DFT results

Q: What does r²SCAN give for RbEuBr3 in Pnma, no. 62?
A: The largest atomic moment is 6.90 μB, the magnetisation is 0.43 T and the lead of parallel spins over the best other order is 1 meV per magnetic atom.

Task: estimate the r²SCAN result for UMnB4 in Pbam, no. 55.
Answer: largest atomic moment 2.42 μB, magnetisation 0.00 T and size of the spin polarisation at Fermi level 0.0 %

Q: What does r²SCAN give for Fe3Co4Si in P4/nmm, no. 129?
A: The largest atomic moment is 3.13 μB, the magnetisation is 2.03 T, the size of the spin polarisation at Fermi level is 11 % and the lead of parallel spins over the best other order is 116 meV per magnetic atom.

Task: estimate the r²SCAN result for Na2CuP4O12 in C2/c, no. 15 (remark: the magnetic order is undecided).
Answer: largest atomic moment 0.74 μB, magnetisation 0.05 T and lead of parallel spins over the best other order 0.0 meV per magnetic atom

Q: What does r²SCAN give for BaW3N6 in P63/mcm, no. 193?
A: The largest atomic moment is 0.13 μB, the magnetisation is 0.11 T, the size of the spin polarisation at Fermi level is 20 % and the lead of parallel spins over the best other order is 4 meV per magnetic atom.

Task: estimate the r²SCAN result for La3TlAs in Cmcm.
Answer: largest atomic moment 0.13 μB, magnetisation 0.08 T and size of the spin polarisation at Fermi level 38 %

Q: What does r²SCAN give for Zr6Co7Al16 in Fm-3m, no. 225 (remark: the magnetic order is undecided)?
A: The largest atomic moment is 0.84 μB, the magnetisation is 0.20 T and the size of the spin polarisation at Fermi level is 36 %.

Q: What does r²SCAN give for RbKPd2F6 in Pmn21?
A: The largest atomic moment is 1.22 μB, the magnetisation is 0.00 T and the lead of parallel spins over the best other order is -378 meV per magnetic atom.